Calculated properties

PBE0-D4//rev-vdW-DF2 gives Al(C$_{7}$H$_{13}$N)Cl$_{2}$H(cr) (SMILES code C$_{1}$CN$_{2}$CCC$_{1}$CC$_{2}$ for C$_{7}$H$_{13}$N) (molecular crystal, space group P21/c, hypothetical packing copied from the Ga analogue) (remark: the same calculation in rev-vdW-DF2 missed its lab check on differences between like compounds) a sublimation energy at 0 K without ZPE of 99.6 kJ/mol, a subl. enthalpy (298 K) of 95.0 kJ/mol and a D4 London dispersion contribution to the sublimation energy (no vibrations) of 84.1 kJ/mol.